Simulation summary

With r2SCAN, we obtain for tetragonal GaSiO3 (space group I4_1/a, #88) a V/N of 16 Å3/atom.

With r2SCANh, we obtain for monoclinic Bi3La12AsO28 (space group C2/m, #12) a V/N of 16 Å3/atom.

Calculations on tetragonal SnGaAgSe4 (space group I-4, #82) with r2SCAN+rVV10 yield a V/N of 27 Å3/atom.

Calculations on tetragonal TiHf2O6 (space group P4_2/mnm, #136) with HSE06 yield a V/N of 12 Å3/atom.